Calculations on CaPb4TeSe4 [I4/m] with DFT-r2SCAN (remark: doubtful) yield an orientationally averaged effective hole mass (harmonic average) of 0.263 m₀.

With DFT-HSE06, we obtain for the laurionite-type BaHOCl(010) surface (9.5 Å film) a calculated electronic band gap of 5.72 eV.

Calculations on Cu3Au-type Ni3Sn with DFT (LDA) yield a DOS within ~0.4 eV of EF of 0.817 states/eV per atom.

Calculations on CsCaInBr6 [P312] with DFT-HSE06 (remark: doubtful) yield an orientationally averaged effective hole mass (harmonic average) of 5.349 m₀.

Calculations on the BaMgGa3(100) surface [I-4m2] (9.0 Å film) with PET-OMAD-S (machine-learned potential) yield an E_surf of 0.69 J/m^2.

With DFT-PBEsol, we obtain for Sr5SSe4 [I4/mmm] (remark: doubtful) a CBM effective mass of 0.38 m₀.

Calculations on the AgIn8(101) surface [I4/mmm] (8.2 Å film) with BLYP (remark: doubtful: the cells may differ in a second way, such as a distortion that only some of them made, so their differences needn't come from the stated change) yield a WF of 3.43 eV.

Calculations on Rb2TiBr6 [Fm-3m] with DFT-r2SCAN yield a volume per atom of 32.6 Å^3/atom.